DFT results

[DFT (LDA)] HfGe2SiO8 [Imm2], at 4 GPa: hole eff. mass (directional harmonic avg.) = 1.448 m_e
[DFT-PBEsol] AlIn₂Sc₃N₆ [P3m1, no. 156], under biaxial strain of -0.75% in the (0001) plane: hole eff. mass (directional harmonic avg.) = 0.537 m_e, E(ε) − E(0) = 2.006 meV atom⁻¹, average of the two in-plane principal stresses (tension taken as positive) = -3.657 GPa
[DFT-r2SCAN] GaIn₅P₆ [P-4m2, no. 115]: hole eff. mass (directional harmonic avg.) = 0.184 m_e
[DFT-PBE] indium monoselenide, two-dimensional crystal: hole eff. mass (directional harmonic avg.) = 0.667 m_e
[DFT-PBE] 15R-zinc sulfide [R3m, no. 160], shear strain of +2.25% between the [11-20] and [1-100] directions: hole eff. mass (directional harmonic avg.) = 0.471 m_e, E(ε) − E(0) = 0.848 meV atom⁻¹, τ = 0.678 GPa [expt.: unstrained ZnS (phase not stated): hole mass = 0.59 m_e]
[r2SCAN+rVV10] K2LiVS4 [Fddd], +2% biaxial strain in the (001) plane: hole eff. mass (directional harmonic avg.) = 1.825 m_e
[DFT-PBE] Sc2InAlN4 [R-3m], +2.4% biaxial strain in the (0001) plane: hole eff. mass (directional harmonic avg.) = 0.662 m_e
[DFT-PBEsol] ordered Ga₀.₅Al₁.₅O₃ [R3, no. 146], shear strain of +1.8% between the [11-20] and [0001] directions (remark: doubtful): hole eff. mass (directional harmonic avg.) = 1.727 m_e